Q: What does PBE give for La2YAlO6 (space group P4/mmm) (remark: without LO-TO splitting)?
A: The highest phonon wavenumber at q = 0 (without LO–TO splitting) is 809 cm^-1.